DFT results

DD-RSH-CAM + a hydrogenic model with r²SCAN's band mass predicts that an indium substitutional on lead (In_Pb) in galena (lead(II) sulfide) in Fm3̄m, #225 (remark: spin-orbit coupling matters here, and is left out; this method missed its lab check) has an ε(+/0) − E_v of 0.59 eV and an E_c − ε(+/0) of 0.00 eV.
optB88-vdW//rev-vdW-DF2 predicts that the reaction N2O* → N2* + O* on Mo(110) precovered with 8.9 Cl per nm² (1.12 nm² cell) (remark: the same calculation in rev-vdW-DF2 missed its lab check on clean surfaces' barriers; the barrier may be far too high, as the path may not begin at the reactant's lowest pose; the layer rearranges into a higher form than its reference, and a lower one may exist) has an apparent activation energy relative to the gas-phase reactant of -0.54 eV.
DD-r²SCAN gives a tin–hydrogen defect pair (Sn_Zn–Hᵢ) in wurtzite zinc oxide in P6₃mc, #186 (μ_tot(q = +2) = 1 μB, μ_tot(q = +1) = 0 μB) (remark: one charge is never the lowest (negative U); the pair isn't bound at some charges; from an extrapolated curve; such barriers missed their lab check, and real ones can be far lower) a classical electron capture barrier at charge +2 from the configuration coordinate diagram of 0.41 eV.
r2SCAN gives a chlorine–gallium defect pair (Cl_O–Ga_Al) in corundum (aluminum oxide) (charge state +1) a q_Bader(O) averaged over 4 atoms 2.1 Å from the defect center of -1.58 e, a q_Bader(Al) averaged over 2 atoms 2.4 Å from the defect center of 2.50 e, a q_Bader(O) for one atom 2.8 Å from the defect center of -1.67 e, a q_Bader(O) for one atom 2.9 Å from the defect center of -1.55 e, a q_Bader(Al) for one atom 3.0 Å from the defect center of 2.50 e and a q_Bader(O) averaged over 2 atoms 3.3 Å from the defect center of -1.67 e.
ωB97M-V//ωB97X-D3(BJ) gives gaseous GeCl2(CO) (name: carbonyldichlorogermanium) a proportion of Ge 4p character in the extra electron's orbital at the fragmented anion geometry of 85 %, a proportion of Cl 3p character in the extra electron's orbital at the fragmented anion geometry of 12 % and a spatial extent (rms radius) of the excess-electron orbital in the fragmented anion of 1.9 Å.
rev-vdW-DF2 gives the band of the symmetric Rh-N stretch of NH2 bonded to two Rh (2 modes per cell) at the reacting site after the step N2H4 → NH2* + NH2* (N2H4 dissociates at its N-N bond) on bare Rh(111) (1.0 nm² cell) (remark: such values missed their lab check in r2SCAN+rVV10; the product may have lower forms) a mean harmonic wavenumber weighted by IR intensity of 500 cm^-1.
r²SCAN molecular dynamics predicts that the recoil ejection of Al(NH3) from the surface of NH₂/NH₃ (3:1) on AlN(0001), one ligand per top Al atom (23.66 eV center-of-mass recoil of Al(NH₃) along the outward normal, with its Al atom 2.54 Å below the highest atom and 3 Al-N bonds to the substrate, cell area 1.00 nm², T = 0 K, one trajectory) has a ΔE_pot at 5.31 fs of 1.59 eV, a ΔE_pot at 10.67 fs of 4.58 eV, a ΔE_pot at 15.98 fs of 7.23 eV, a ΔE_pot at 22.75 fs of 9.93 eV, a ΔE_pot at 30.12 fs of 11.52 eV and a ΔE_pot at 37.37 fs of 11.74 eV.
HSE06 ΔSCF on r²SCAN+rVV10 geometries gives an O atom (in C9H21O3Ti; bonded to C and Ti, and to Zr of the surface; one of 2 alike) of reacted Ti(OiPr)4 (split into C9H21O3Ti (on O and Zr) and C3H7O (on Zr)) on bare (1̄11) surface of monoclinic ZrO₂ (adsorption density 0.56 nm⁻²) (remark: not checked against measurements; other products may be lower) a core-level O 1s binding-energy shift relative to O bonded to C and Ti in gaseous Ti(OiPr)4 of 0.39 eV.